- fluorinated (001) surface of monoclinic HfO<sub>2</sub> with a bridging F coverage of 7.6 nm⁻², surface Hf atom (bonded to 4 O and 2 F, and to Cl of the adsorbate; 1.1 Å below the adsorbate-free surface's top heavy atom) beside intact adsorbed Cl2, coverage 0.95 per nm²: r2SCAN+rVV10 (remark: one of several forms of this termination; the surface is metastable, as it has a lower form) min. Hf-O bond distance 1.95 Å, longest Hf–O bond 2.20 Å, min. Hf-F bond distance 2.10 Å, longest Hf–F bond 2.13 Å, substrate–adsorbate bond distance d(Hf–Cl) 2.74 Å
- α-quartz SiO<sub>2</sub> (P3<sub>2</sub>21), Hf–Sn defect pair (Hf<sub>Si</sub>–Sn<sub>Si</sub>), charge -1, spin 1/2, about C1 symmetry, nucleus: Sn with 4 O at 1.99 to 2.06 Å, part of the defect and with the most spin: PBEsol on HSE06 geometries (remark: a lower, rearranged state exists; the isotropic part lacks core polarization) a<sub>iso</sub>(¹¹⁹Sn) -13548 MHz, ¹¹⁹Sn dipolar hyperfine coupling T (A∥ = a<sub>iso</sub> + 2T) -183 MHz